DFT results

Ca5Ag2Ge [I4/mcm, no. 140]; r2SCAN (remark: metallic, and in good metals electrons carry most of the heat); Pugh's ductility index (B/G): 2.10; longitudinal sound velocity: 4.05 km/s; transverse elastic wave velocity vt: 2.18 km/s; average acoustic velocity: 2.44 km/s; Debye temperature θD: 237 K; minimum lattice thermal conductivity κ_min: 0.50 W m-1 K-1
Nb6Fe7 mu phase; r2SCAN (remark: metallic, and in good metals electrons carry most of the heat); Pugh's ductility index (B/G): 1.92; longitudinal sound velocity: 5.95 km/s; transverse elastic wave velocity vt: 3.29 km/s; average acoustic velocity: 3.67 km/s; Debye temperature θD: 448 K; minimum lattice thermal conductivity κ_min: 1.2 W m-1 K-1
YAgMgTe3 [P2_1/m, no. 11]; r²SCAN+rVV10; Pugh's ductility index (B/G): 2.33; longitudinal sound velocity: 3.50 km/s; transverse elastic wave velocity vt: 1.83 km/s; average acoustic velocity: 2.05 km/s; Debye temperature θD: 203 K; minimum lattice thermal conductivity κ_min: 0.44 W m-1 K-1
BiScS2 [P1, no. 1]; r²SCAN+rVV10; Pugh's ductility index (B/G): 2.57; longitudinal sound velocity: 3.66 km/s; transverse elastic wave velocity vt: 1.85 km/s; average acoustic velocity: 2.08 km/s; Debye temperature θD: 211 K; minimum lattice thermal conductivity κ_min: 0.48 W m-1 K-1
La3SiBr3 [I4_132, no. 214]; r²SCAN+rVV10 (remark: metallic, and in good metals electrons carry most of the heat); Pugh's ductility index (B/G): 1.82; longitudinal sound velocity: 3.48 km/s; transverse elastic wave velocity vt: 1.96 km/s; average acoustic velocity: 2.18 km/s; Debye temperature θD: 204 K; minimum lattice thermal conductivity κ_min: 0.41 W m-1 K-1
YScAs [I4/mmm, no. 139]; r2SCAN (remark: metallic, and in good metals electrons carry most of the heat); Pugh's ductility index (B/G): 1.51; longitudinal sound velocity: 5.41 km/s; transverse elastic wave velocity vt: 3.21 km/s; average acoustic velocity: 3.55 km/s; Debye temperature θD: 375 K; minimum lattice thermal conductivity κ_min: 0.83 W m-1 K-1
K2Cu3Ge5O14 [P-1, no. 2]; r2SCAN; Pugh's ductility index (B/G): 1.79; longitudinal sound velocity: 4.90 km/s; transverse elastic wave velocity vt: 2.77 km/s; average acoustic velocity: 3.08 km/s; Debye temperature θD: 385 K; minimum lattice thermal conductivity κ_min: 1.0 W m-1 K-1
Pr2Mo4O15 [P-1, no. 2]; r2SCAN; Pugh's ductility index (B/G): 2.63; longitudinal sound velocity: 4.21 km/s; transverse elastic wave velocity vt: 2.11 km/s; average acoustic velocity: 2.37 km/s; Debye temperature θD: 282 K; minimum lattice thermal conductivity κ_min: 0.75 W m-1 K-1